First-principles data

Calculations on randomly distributed substitutional Si on Ti sites in Ti (P6_3/mmc, No. 194) (concentration of 6.2 per 100 host sites) with r²SCAN on PBEsol geometries yield a density of states at the Fermi level of 0.86 states/(eV atom).
Calculations on Si-H bond cleavage in Si(GeH3)2(SiH3)-H (SiGe cluster model) by aqueous OH⁻ (plus 3 explicit H2O, etchant conc. 1 M, proceeding associatively) with r²SCAN-D4/SMD//B3LYP-D4 (remark: this method missed its lab check) yield a Gibbs energy of the reactant complex relative to the separated reactants (25 °C) of 32.7 kJ/mol, a Gibbs energy of the first transition state relative to the separated reactants (Si-O forms, 25 °C) of 52.5 kJ/mol, a Gibbs energy of the first intermediate relative to the separated reactants (adduct, 25 °C) of 29.6 kJ/mol, a Gibbs energy of the second transition state relative to the separated reactants (Si-H breaks, 25 °C) of 72.3 kJ/mol, a Gibbs energy of the second intermediate relative to the separated reactants (with the bond broken and a new group on the center, 25 °C) of 49.1 kJ/mol and a Gibbs energy of the product complex relative to the separated reactants (25 °C) of -60.2 kJ/mol.
With transition-state theory on optB88-vdW//r²SCAN+rVV10, we obtain for the reaction Mo(CO)6 → Mo(CO)5* + CO at a full inhibitor layer of benzotriazole (bound by benzotriazole + OH* → C6H4N3* + H2O; 3.6 per nm²) on amorphous Al2O3 film surface with an areal OH density of 7.2/nm² (10 Pa gas pressure, 1.11 nm² cell) (remark: not checked against measurements; from a constrained structure, not a true saddle; one patch of a glass that a learned potential made; the final products' energy is unknown; the slab has a lower form; with estimated vibrations) a log10 of the net rate per site in s⁻¹, ignoring competing reactions (150 °C) of -64.9, a log10 of the net rate per site in s⁻¹, ignoring competing reactions (250 °C) of -52.5 and a log10 of the net rate per site in s⁻¹, ignoring competing reactions (350 °C) of -44.1.
Calculations on a C atom (bonded to 3 F and C; one of 2 alike) of intact adsorbed hexafluoroacetylacetone (enol) on monoclinic ZrO2(-111) hydroxylated to 4.5 bridged OH groups/nm² (surface concentration Γ = 0.75 nm⁻²) with r²SCAN ΔSCF on r²SCAN+rVV10 geometries (remark: not checked against measurements; at best metastable, as a reacted form is lower; a bond of the surface opens) yield a core-level C 1s binding-energy shift (relative to C bonded to 3 F and C in gaseous Hhfac, 1.34, 1.34, 1.34 and 1.52 Å from its heavy neighbours) of -2.25 eV, an initial-state part of the C 1s shift (relative to C bonded to 3 F and C in gaseous Hhfac, 1.34, 1.34, 1.34 and 1.52 Å from its heavy neighbours) of -1.08 eV and a final-state (screening) part of the C 1s shift (relative to C bonded to 3 F and C in gaseous Hhfac, 1.34, 1.34, 1.34 and 1.52 Å from its heavy neighbours) of -1.17 eV.
Calculations on Si at an interstitial site (Si_i) in rhombohedral YOF (dopant-favourable growth limit, μ_Si − μ_Si(elemental) = 0 eV) with r²SCAN with HSE06 band edges (remark: a lower state may be missing; the guest may have taken a host atom's site; an unsure finite-size correction; not checked against measurements) yield a formation energy with Fermi level at valence band top (charge +4) of -9.68 eV and a formation energy with Fermi level in mid gap of 3.60 eV.
Calculations on the aqueous cleavage of the Si-As bond of Si(OH)3-AsH2 (a cluster model of arsenic-doped silicon) by F⁻ (plus 3 explicit H2O, etchant conc. 1 M, proceeding associatively) with ωB97M-V/C-PCM//B3LYP-D4 (remark: this method missed its lab check) yield a Gibbs energy barrier at 25 °C (largest rise from the reactants or any minimum reached first) of 34.7 kJ/mol and a log10 of the Eyring rate per bond in s⁻¹ (25 °C, 1 mol/L of etchant) of 6.7.
With r²SCAN-D4//ωB97X-D3(BJ), we obtain for the gas-phase dissociative ionization e⁻ + SnMe(NMe2) → SnMe + NMe2⁺ + 2 e⁻ (remark: not checked against measurements; a ground state's spin is unsure; the ion is taken intact, though it has a lower isomer) a thermochemical threshold energy at 0 K of 11.18 eV.
Calculations on SiFCH3 on Ru(0001) with rev-vdW-DF2 yield a net Bader charge on the adsorbate of 0.27 e, a work function change on adsorption (one adsorbate per 1.02 nm²) of -0.22 eV and a highest harmonic wavenumber of the adsorbate of 3030 cm-1.